Computed values

IrRh2Te3S6 (space group C2/m) by PBEsol -> electronic DOS in a window of about ±0.4 eV centered on the Fermi energy 0.322 states/eV per atom, arithmetic mean of the Voigt and Reuss shear moduli 12.13 GPa, Young's modulus E in the Hill approximation 34.63 GPa, maximum zone-centre vibrational frequency of the computational cell 381.5 cm^-1, Poisson's ratio (Hill) 0.428, isotropic aggregate V_P 3.852 km/s
YCd2SbO6 (space group R3), on the lattice of YCd2BiO6 by r2SCAN+rVV10 -> calculated lowest direct bandgap 2.211 eV
GaAl3P2As2 (space group Amm2), at 2 GPa by TM -> atomic volume 20.9 Å³ per atom
monoclinic BaCO3 by PBEsol -> static dielectric constant 8.1 [lab value: BaCO3 (Pnma): static permittivity = 8.53 (291 K, at 200 kHz)]
ordered Hg0.75Zn0.25Se0.5S0.25Te0.25 (space group Cm) by LDA (remark: doubtful: it includes the strain energy of another functional's geometry) -> enthalpy of formation -0.25 eV atom⁻¹
Ni2VZn (space group P4/mmm) by PBEsol -> electronic DOS in a window of about ±0.2 eV centered on the Fermi energy 0.636 states/eV per atom, average band velocity magnitude at E_F 3.874 10⁵ m/s, arithmetic mean of the Voigt and Reuss shear moduli 89.53 GPa, Young's modulus E in the Hill approximation 233.3 GPa, second-order elastic constant C11 341.2 GPa, second-order elastic constant C12 92.03 GPa
ordered Zn0.5Cd0.5Te (space group Pmc2_1) by PET-OMAD-S (machine-learned potential) -> enthalpy of formation -0.38 eV atom⁻¹
BeCdS4Zn2 (space group R3m) by LDA -> calculated band gap E_g 1.77 eV